DFT results

Formula; Space group; Theory; Result
Ba4AgZr3O12; Im-3m, #229; r2SCAN; "2p-projected electron count per O site in the occupied bands 5.1; band center ε_2p − E_F of occupied O states -2.25 eV"
iron monoantimonide; Pmma, #51; r2SCAN+rVV10; "3d-projected electron count per Fe site in the occupied bands 6.8; band center ε_3d − E_F of occupied Fe states -2.84 eV; 5s-projected electron count per Sb site in the occupied bands 1.8; band center ε_5s − E_F of occupied Sb states -9.23 eV; 5p-projected electron count per Sb site in the occupied bands 3.4; band center ε_5p − E_F of occupied Sb states -3.40 eV"
Ti2PdAl; P4/mmm; r2SCAN; "3d-projected electron count per Ti site in the occupied bands 2.9; band center ε_3d − E_F of occupied Ti states -1.65 eV; 4d-projected electron count per Pd site in the occupied bands 9.2; band center ε_4d − E_F of occupied Pd states -3.84 eV; 3p-projected electron count per Al site in the occupied bands 2.5; band center ε_3p − E_F of occupied Al states -2.85 eV"
CaLaCoNbO6; Pc, #7; r2SCAN+U; "4d-projected electron count per Nb site in the occupied bands 2.5; VBM-referenced center of mass of the occupied Nb 4d partial DOS -4.21 eV; 2p-projected electron count per O site in the occupied bands 5.0; VBM-referenced center of mass of the occupied O 2p partial DOS -2.74 eV"
SrPd9Ga3; C2/m, #12; r2SCAN; "4d-projected electron count per Pd site in the occupied bands 9.4; band center ε_4d − E_F of occupied Pd states -2.69 eV; 4s-projected electron count per Ga site in the occupied bands 1.1; band center ε_4s − E_F of occupied Ga states -7.03 eV; 4p-projected electron count per Ga site in the occupied bands 2.1; band center ε_4p − E_F of occupied Ga states -3.74 eV"
Ba3Sn2Bi2; C2/m, #12; r2SCAN+rVV10; "6s-projected electron count per Bi site in the occupied bands 1.8; band center ε_6s − E_F of occupied Bi states -10.73 eV; 6p-projected electron count per Bi site in the occupied bands 4.1; band center ε_6p − E_F of occupied Bi states -2.15 eV"
Ca5Sb4; Cmce, #64; r2SCAN+rVV10; "5s-projected electron count per Sb site in the occupied bands 1.8; VBM-referenced center of mass of the occupied Sb 5s partial DOS -8.95 eV; 5p-projected electron count per Sb site in the occupied bands 4.7; VBM-referenced center of mass of the occupied Sb 5p partial DOS -2.10 eV"
NiPdPtAl; I-4m2, #119; r2SCAN; "3d-projected electron count per Ni site in the occupied bands 8.8; band center ε_3d − E_F of occupied Ni states -1.48 eV; 4d-projected electron count per Pd site in the occupied bands 9.4; band center ε_4d − E_F of occupied Pd states -3.58 eV; 5d-projected electron count per Pt site in the occupied bands 9.1; band center ε_5d − E_F of occupied Pt states -3.87 eV"
Gd3Ni13B2; P6/mmm, #191; r2SCAN; "5d-projected electron count per Gd site in the occupied bands 2.4; band center ε_5d − E_F of occupied Gd states -2.99 eV; 4f-projected electron count per Gd site in the occupied bands 7.1; band center ε_4f − E_F of occupied Gd states -4.77 eV; 3d-projected electron count per Ni site in the occupied bands 8.8; band center ε_3d − E_F of occupied Ni states -2.08 eV"
MgCd2MnTe4; Pmm2, #25; r2SCAN+rVV10; "5p-projected electron count per Te site in the occupied bands 5.1; VBM-referenced center of mass of the occupied Te 5p partial DOS -1.88 eV"
Ba6AgAu2P; R3, #146; r2SCAN; "5p-projected electron count per Ba site in the occupied bands 6.0; band center ε_5p − E_F of occupied Ba states -14.40 eV; 4d-projected electron count per Ag site in the occupied bands 9.9; band center ε_4d − E_F of occupied Ag states -4.96 eV; 5d-projected electron count per Au site in the occupied bands 9.9; band center ε_5d − E_F of occupied Au states -4.73 eV"
PbP2O6; P21/c, #14; r2SCAN; "2p-projected electron count per O site in the occupied bands 5.0; VBM-referenced center of mass of the occupied O 2p partial DOS -3.13 eV"
Au2InBi; R-3m, #166; r2SCAN; "5d-projected electron count per Au site in the occupied bands 9.6; band center ε_5d − E_F of occupied Au states -4.65 eV; 5s-projected electron count per In site in the occupied bands 1.5; band center ε_5s − E_F of occupied In states -5.23 eV; 5p-projected electron count per In site in the occupied bands 1.9; band center ε_5p − E_F of occupied In states -3.55 eV"
CoAuTe2; R-3m; r2SCAN; "5p-projected electron count per Te site in the occupied bands 4.3; band center ε_5p − E_F of occupied Te states -3.93 eV"
Ti4RhIr; C2/m, #12; r2SCAN; "3d-projected electron count per Ti site in the occupied bands 2.9; band center ε_3d − E_F of occupied Ti states -1.72 eV; 4d-projected electron count per Rh site in the occupied bands 8.3; band center ε_4d − E_F of occupied Rh states -3.40 eV; 5d-projected electron count per Ir site in the occupied bands 8.0; band center ε_5d − E_F of occupied Ir states -3.70 eV"
FrICl2; R-3m, #166; r2SCAN+rVV10; "5p-projected electron count per I site in the occupied bands 4.8; VBM-referenced center of mass of the occupied I 5p partial DOS -1.76 eV; 3p-projected electron count per Cl site in the occupied bands 5.5; VBM-referenced center of mass of the occupied Cl 3p partial DOS -2.13 eV"
FrMnF4·2H2O; C2/c, #15; r2SCAN+U; "3d-projected electron count per Mn site in the occupied bands 4.8; VBM-referenced center of mass of the occupied Mn 3d partial DOS -3.40 eV; 2p-projected electron count per O site in the occupied bands 5.1; VBM-referenced center of mass of the occupied O 2p partial DOS -4.07 eV; 1s-projected electron count per H site in the occupied bands 0.3; VBM-referenced center of mass of the occupied H 1s partial DOS -7.35 eV"
Ca2Cu3Si; Cm; r2SCAN; "3d-projected electron count per Cu site in the occupied bands 9.8; band center ε_3d − E_F of occupied Cu states -3.02 eV; 3p-projected electron count per Si site in the occupied bands 3.9; band center ε_3p − E_F of occupied Si states -2.57 eV"
FrRb4F5; C2/m, #12; r2SCAN; "4p-projected electron count per Rb site in the occupied bands 6.0; VBM-referenced center of mass of the occupied Rb 4p partial DOS -7.60 eV; 2p-projected electron count per F site in the occupied bands 5.8; VBM-referenced center of mass of the occupied F 2p partial DOS -0.45 eV"
NaAg2BiI6; R3; r2SCAN+rVV10; "4d-projected electron count per Ag site in the occupied bands 9.9; VBM-referenced center of mass of the occupied Ag 4d partial DOS -2.91 eV; 6s-projected electron count per Bi site in the occupied bands 2.0; VBM-referenced center of mass of the occupied Bi 6s partial DOS -10.81 eV; 6p-projected electron count per Bi site in the occupied bands 2.3; 5p-projected electron count per I site in the occupied bands 5.4"
Sr2AgZn; P21/m, #11; r2SCAN; "4d-projected electron count per Ag site in the occupied bands 9.9; band center ε_4d − E_F of occupied Ag states -5.08 eV; 3d-projected electron count per Zn site in the occupied bands 10; band center ε_3d − E_F of occupied Zn states -7.45 eV"
Sr3Au6Ge2Si; P-3m1, #164; r2SCAN; "5d-projected electron count per Au site in the occupied bands 9.7; band center ε_5d − E_F of occupied Au states -4.98 eV; 4s-projected electron count per Ge site in the occupied bands 1.7; band center ε_4s − E_F of occupied Ge states -8.26 eV; 4p-projected electron count per Ge site in the occupied bands 3.3; band center ε_4p − E_F of occupied Ge states -2.48 eV"
LaNiCuIn5; Imm2, #44; r2SCAN; "3d-projected electron count per Cu site in the occupied bands 9.7; band center ε_3d − E_F of occupied Cu states -3.56 eV; 5s-projected electron count per In site in the occupied bands 1.1; band center ε_5s − E_F of occupied In states -5.94 eV; 5p-projected electron count per In site in the occupied bands 2.2; band center ε_5p − E_F of occupied In states -3.49 eV"
C14H21BrO3; P21, #4; r2SCAN+rVV10; "2p-projected electron count per C site in the occupied bands 2.9; VBM-referenced center of mass of the occupied C 2p partial DOS -4.16 eV; 1s-projected electron count per H site in the occupied bands 0.7; VBM-referenced center of mass of the occupied H 1s partial DOS -4.63 eV; 2p-projected electron count per O site in the occupied bands 4.4; VBM-referenced center of mass of the occupied O 2p partial DOS -3.56 eV"
TeSe; I4/mmm, #139; r2SCAN+rVV10; "5s-projected electron count per Te site in the occupied bands 1.9; band center ε_5s − E_F of occupied Te states -11.69 eV; 5p-projected electron count per Te site in the occupied bands 3.7; band center ε_5p − E_F of occupied Te states -3.74 eV; 4p-projected electron count per Se site in the occupied bands 4.3; band center ε_4p − E_F of occupied Se states -3.29 eV"
Rh5AuAl4; P4/mmm; r2SCAN; "4d-projected electron count per Rh site in the occupied bands 8.5; band center ε_4d − E_F of occupied Rh states -2.94 eV; 5d-projected electron count per Au site in the occupied bands 9.7; band center ε_5d − E_F of occupied Au states -4.01 eV; 3p-projected electron count per Al site in the occupied bands 2.0; band center ε_3p − E_F of occupied Al states -4.46 eV"
MgPt4CuAl2; R-3m, #166; r2SCAN; "5d-projected electron count per Pt site in the occupied bands 9.2; band center ε_5d − E_F of occupied Pt states -3.94 eV; 3d-projected electron count per Cu site in the occupied bands 9.7; band center ε_3d − E_F of occupied Cu states -2.73 eV; 3p-projected electron count per Al site in the occupied bands 2.4; band center ε_3p − E_F of occupied Al states -4.70 eV"
Pb5Al3F19; I4cm, #108; r2SCAN; "6s-projected electron count per Pb site in the occupied bands 1.9; VBM-referenced center of mass of the occupied Pb 6s partial DOS -4.15 eV; 6p-projected electron count per Pb site in the occupied bands 0.6; VBM-referenced center of mass of the occupied Pb 6p partial DOS -3.33 eV; 3p-projected electron count per Al site in the occupied bands 0.5; VBM-referenced center of mass of the occupied Al 3p partial DOS -4.25 eV"
KLi2Cu2As2; R-3m, #166; r2SCAN; "4p-projected electron count per As site in the occupied bands 4.5; band center ε_4p − E_F of occupied As states -2.33 eV"
NiTi2S4; Fd-3m, #227; r2SCAN; "3d-projected electron count per Ni site in the occupied bands 8.8; band center ε_3d − E_F of occupied Ni states -1.38 eV; 3d-projected electron count per Ti site in the occupied bands 2.7; band center ε_3d − E_F of occupied Ti states -3.14 eV; 3p-projected electron count per S site in the occupied bands 4.6; band center ε_3p − E_F of occupied S states -4.14 eV"
V2RuN; R3m, #160; r2SCAN; "3d-projected electron count per V site in the occupied bands 3.7; band center ε_3d − E_F of occupied V states -2.70 eV; 4d-projected electron count per Ru site in the occupied bands 7.2; band center ε_4d − E_F of occupied Ru states -2.72 eV; 2p-projected electron count per N site in the occupied bands 4.1; band center ε_2p − E_F of occupied N states -6.64 eV"
AlCrSnO6; P42nm; r2SCAN+U; "5p-projected electron count per Sn site in the occupied bands 0.8; band center ε_5p − E_F of occupied Sn states -4.65 eV; 2p-projected electron count per O site in the occupied bands 4.9; band center ε_2p − E_F of occupied O states -3.21 eV"